{"formula": "NH₂/NH-terminated amorphous Si₃N₄ (4.3 NH₂/nm², 4.3 NH/nm²)", "case": "tricarbonyl(trimethylenemethane)ruthenium adsorbed on a full inhibitor layer of hexafluoroacetylacetone (enol) (bound by Hhfac + NH2* → C5HO2F6* + NH3; 1.7 per nm²), less one molecule per cell,, 1.16 nm² periodic slab, gas held at 10 Pa", "xc": "transition-state theory on r2SCAN+rVV10", "remark": "not checked against measurements; one patch of a glass that a learned potential made; the slab has a lower form; with estimated vibrations", "log10(equilibrium coverage) of the molecularly adsorbed species at 250 °C, as a fraction of sites and with reactions neglected": -7.0}
{"formula": "OH-terminated amorphous Al₂O₃ (7.2 OH nm⁻²)", "case": "tricarbonyl(cycloheptatriene)molybdenum adsorbed on a full inhibitor layer of bis(dimethylamino)dimethylsilane (bound by SiMe2(NMe2)2 + H* → SiC4H12N* + C2H7N; 1.8 per nm²), 1.11 nm² periodic slab, gas held at 10 Pa", "xc": "transition-state theory on rev-vdW-DF2//r2SCAN+rVV10", "remark": "not checked against measurements; one patch of a glass that a learned potential made; the slab has a lower form; with estimated vibrations", "log10(equilibrium coverage) of the molecularly adsorbed species at 250 °C, as a fraction of sites and with reactions neglected": -9.1}
{"formula": "dried amorphous SiO2, with strained, exposed Si and 1.4 free OH per nm²", "case": "SnCl4 adsorbed, 1.45 nm² cell, gas at 10 Pa", "xc": "transition-state theory on r2SCAN+rVV10", "remark": "not checked against measurements; one patch of a glass that a learned potential made; the slab has a lower form", "log10(equilibrium coverage) of the molecularly adsorbed species at 250 °C, as a fraction of sites and with reactions neglected": -5.3}
{"formula": "clean Ru(0001)", "case": "(2,4-dimethylpentadienyl)(ethylcyclopentadienyl)ruthenium adsorbed on a full inhibitor layer of 3-hexyne (bound by hexyne → C6H9* + ½ H2; 3.2 per nm²), less one molecule per cell,, 1.57 nm² periodic slab, gas held at 10 Pa", "xc": "transition-state theory on r2SCAN+rVV10", "remark": "not checked against measurements; with estimated vibrations", "log10(equilibrium coverage) of the molecularly adsorbed species at 250 °C, as a fraction of sites and with reactions neglected": -9.8}
{"formula": "bare Cu(111)", "case": "RuO4 adsorbed on a full inhibitor layer of iodoethane (bound by EtI → C2H5* + I*; 2.7 per nm²), 1.48 nm² cell, gas at 10 Pa", "xc": "transition-state theory on r2SCAN+rVV10", "remark": "not checked against measurements; with estimated vibrations", "log10(equilibrium coverage) of the molecularly adsorbed species at 250 °C, as a fraction of sites and with reactions neglected": 0.0}
{"formula": "clean Mo(110)", "case": "Mo(CO)6 adsorbed on a full inhibitor layer of trimethoxy(propyl)silane (bound by Si(nPr)(OMe)3 → SiC5H13O2* + CH2O* + ½ H2; 2.0 per nm²), 1.54 nm² periodic slab, gas held at 10 Pa", "xc": "transition-state theory on optB88-vdW//r2SCAN+rVV10", "remark": "not checked against measurements; with estimated vibrations", "log10(equilibrium coverage) of the molecularly adsorbed species at 250 °C, as a fraction of sites and with reactions neglected": -6.5}
{"formula": "OH-terminated amorphous TiO₂ (4.1 OH nm⁻²)", "case": "tetrakis(dimethylamido)titanium adsorbed on a full inhibitor layer of aniline (bound by aniline + OH* → C6H6N* + H2O; 2.7 per nm²), less one molecule per cell,, 1.46 nm² periodic slab, gas held at 10 Pa", "xc": "transition-state theory on HSE06-D3(BJ)//r2SCAN+rVV10", "remark": "not checked against measurements; one patch of a glass that a learned potential made; with estimated vibrations", "log10(equilibrium coverage) of the molecularly adsorbed species at 250 °C, as a fraction of sites and with reactions neglected": -2.5}
{"formula": "OH-terminated amorphous HfO₂ (6.7 OH nm⁻²)", "case": "trimethylindium adsorbed, 1.19 nm² periodic slab, gas held at 10 Pa", "xc": "transition-state theory on optB88-vdW//r2SCAN+rVV10", "remark": "not checked against measurements; one patch of a glass that a learned potential made", "log10(equilibrium coverage) of the molecularly adsorbed species at 250 °C, as a fraction of sites and with reactions neglected": -3.8}
{"formula": "hydroxylated m-ZrO₂(-111) with 4.5 bridging OH/nm²", "case": "tricarbonyl(trimethylenemethane)ruthenium adsorbed on a full inhibitor layer of bis(dimethylamino)dimethylsilane (bound by SiMe2(NMe2)2 + H* → SiC4H12N* + C2H7N; 2.3 per nm²), less one molecule per cell,, 1.33 nm² periodic slab, gas held at 10 Pa", "xc": "transition-state theory on ωB97M-V//r2SCAN+rVV10", "remark": "not checked against measurements; with estimated vibrations", "log10(equilibrium coverage) of the molecularly adsorbed species at 250 °C, as a fraction of sites and with reactions neglected": -3.0}
{"formula": "bare W(110)", "case": "pinacolborane adsorbed, 1.13 nm² cell, gas at 10 Pa", "xc": "transition-state theory on optB88-vdW//r2SCAN+rVV10", "remark": "not checked against measurements", "log10(equilibrium coverage) of the molecularly adsorbed species at 250 °C, as a fraction of sites and with reactions neglected": 0.0}
{"formula": "OH-terminated amorphous Ta₂O₅ (4.7 OH nm⁻²)", "case": "MoCl5 adsorbed on a full inhibitor layer of acetic acid (bound by AcOH + OH* → C2H3O2* + H2O; 3.9 per nm²), 1.27 nm² periodic slab, gas held at 10 Pa", "xc": "transition-state theory on r2SCAN+rVV10", "remark": "not checked against measurements; one patch of a glass that a learned potential made; the slab has a lower form; with estimated vibrations", "log10(equilibrium coverage) of the molecularly adsorbed species at 400 °C, as a fraction of sites and with reactions neglected": -3.0}
{"formula": "Si(100)-(2×1), with one H on each dimer atom", "case": "GeH4 adsorbed, 1.18 nm² cell, gas at 10 Pa", "xc": "transition-state theory on optB88-vdW//r2SCAN+rVV10", "remark": "not checked against measurements", "log10(equilibrium coverage) of the molecularly adsorbed species at 250 °C, as a fraction of sites and with reactions neglected": -8.2}